First-principles data

Formula; Space group; Theory; Bulk modulus [GPa]
Ag2BiSnTe4; P2/m; r²SCAN+rVV10; 58
indium(I) selenide; No. 63; r²SCAN+rVV10; 42
Ba3GaN3; P63/m; DFT-r2SCAN; 45
LaPd4Au; No. 65; DFT-r2SCAN; 137
La2MnIr3P4; No. 115; DFT-r2SCAN; 153
Cs4CdBi2; No. 166; r²SCAN+rVV10; 10
Ba2Cu2NiF12; No. 2; r²SCAN+U; 61
La2Ni3CuGe4; No. 115; DFT-r2SCAN; 117